We ran r²SCAN on NbRh4Pt4 (I4/mmm, No. 139) and found that its interband ε2 (3 eV) is 23 and its interband ε2 (5 eV) is 5.9. We ran r2SCAN+rVV10 on Rb2RuBr4F2 (C2/m, No. 12) and found that its field gradient Vzz (Rb) is 2.10 ×10²¹ V/m², its field gradient's asymmetry (Rb) is 0.31, its quadrupole coupling size (Rb) is 6.78 MHz, its highest NQR line (Rb) is 3.45 MHz, its field gradient Vzz (Ru) is 13.9 ×10²¹ V/m² and its field gradient's asymmetry (Ru) is 0.00. When (NH4)2CrF5 (Pnma) is calculated with r2SCAN+U+rVV10, the site moments (Cr) is 2.39 μB. When Ti5In2Sb (I4/mmm, No. 139) is calculated with r²SCAN, the field gradient Vzz (In) is -10.7 ×10²¹ V/m², the field gradient's asymmetry (In) is 0.00, the quadrupole coupling size (In) is 201 MHz, the highest NQR line (In) is 33.4 MHz, the field gradient Vzz (Sb) is -1.08 ×10²¹ V/m² and the field gradient's asymmetry (Sb) is 0.00. We ran r²SCAN on FeSbO4 (I-4m2) and found that its mean spins with what they induce (Fe) is 4.74 μB. We ran r²SCAN on SrLaAg10 (Pmmm) and found that its interband ε2 (0.5 eV) is 91, its interband ε2 (0.75 eV) is 48, its interband ε2 (1 eV) is 27, its interband ε2 (1.25 eV) is 18, its interband ε2 (1.5 eV) is 12 and its interband ε2 (2 eV) is 8.9. We ran r2SCAN+rVV10 on C18H10CrO5 (P-1) and found that its electron density of states mass is 4.1 m_e, its effective density of conduction states at 300 K is 2.1e+20 per cm³, its distance to the next conduction band is 0.25 eV, its hole density of states mass is 19 m_e, its effective density of valence states at 300 K is 2.1e+21 per cm³ and its distance to the next valence band is 0.02 eV. We ran r2SCAN+rVV10 on C5H8CuO5 (P21/c, No. 14) and found that its magnetisation is 0.072 T. When CuHg2GaTe4 (I-42m, No. 121) is calculated with r2SCAN+rVV10, the shear modulus is 18.4 GPa, the Young's modulus is 49.1 GPa, the Poisson ratio is 0.33, the density is 7.08 g/cm³, the hydrostatic bulk modulus is 49.3 GPa and the universal anisotropy index is 0.84. We ran r2SCAN with spin–orbit coupling on K3SiS3 (C2/m, No. 12) and found that its valence spin splitting is 0.00 meV, its valence spin splitting coefficient α is 0.00 eV Å, its conduction spin splitting is 0.00 meV and its conduction spin splitting coefficient α is 0.00 eV Å. We ran r2SCAN+rVV10 shifted to the HSE06 gap on Tl6CdI2Br6 (Fm-3m, No. 225) and found that its refractive index at long wavelengths is 2.14, its electronic permittivity is 4.58, its refractive index at 589 nm is 2.26, its Abbe number is 12, its onset of direct absorption at 1 per μm is 3.21 eV and its calculated onset above band gap is 0.14 eV. When Y3GeO5(OH)3 (P21/m) is calculated with r²SCAN, the field gradient Vzz (Ge) is 1.40 ×10²¹ V/m², the field gradient's asymmetry (Ge) is 0.92, the quadrupole coupling size (Ge) is 6.63 MHz and the highest NQR line (Ge) is 1.03 MHz.